[r2SCAN-L] rhombohedral Cd₃HgSb₄As₄ (R3m), under biaxial strain of +4.5% in the (0001) plane, other dimensions fixed (remark: doubtful): elastic strain energy = 17.90 meV/atom
[PET-OMAD-S (machine-learned potential)] monoclinic Mg₃ZnSeTe₃ (Cm), -1.5% biaxial strain parallel to (100): volume per atom = 30 Å³ per atom